First-principles data

hydrogen interstitial defect in a-In-Sn-O, In/Sn = 5/1, 155-atom cell, configuration 1, Fermi energy at the conduction band edge, ½H2 reference; HSE (remark: a learned potential made the glass; not checked against measurements; includes a lasting rearrangement of the glass); formation energy at the energetically preferred site for a hydroxyl beside a pair of trapped electrons, net charge -1: 0.63 eV
interstitial H in amorphous In-Ge oxide (In:Ge = 5:1), 155-atom sample no. 4, Fermi level at the conduction band minimum, against ½H2; r²SCAN (remark: a learned potential made the glass; not checked against measurements); formation energy of the most favorable site in the +1 charge state: -1.56 eV; formation energy E_f at the most favorable site for charge -1, with the -1 state restricted to the hydride: 0.93 eV